clean Mo(110) surface, reaction C4H9S* + H2O → BuSH + OH* at a full inhibitor layer of butanethiol (bound by BuSH → C4H9S* + ½ H2; 5.9 per nm²), in-plane cell area 1.54 nm²
functional: r2SCAN+rVV10
QTAIM charge of the reacting S atom at the transition state: -0.54 e
QTAIM charge of the reacting O atom at the transition state: -1.22 e
QTAIM charge of the reacting H atom at the transition state: 0.42 e

clean Cu(111) surface, reaction C4H9S* + H2O → BuSH + OH* at a full inhibitor layer of butanethiol (bound by BuSH → C4H9S* + ½ H2; 6.1 per nm²), in-plane cell area 1.48 nm²
functional: r2SCAN+rVV10
QTAIM charge of the reacting S atom at the transition state: -0.30 e
QTAIM charge of the reacting O atom at the transition state: -1.18 e
QTAIM charge of the reacting H atom at the transition state: 0.33 e